Ag₂SiTeO₆ [R3] | PBEsol | lowest zone-center optical phonon frequency (negative if imaginary): 76.81 cm⁻¹